DFT results

AgCs2F6Rh [Fm-3m, #225], in the unit cell of Cs2KRhF6 / DFT-r2SCAN (remark: without LO-TO splitting) / top optical phonon 472 cm⁻¹
BrC2NO [P-1, #2], under 3 GPa / rVV10 / computed smallest direct gap 2.117 eV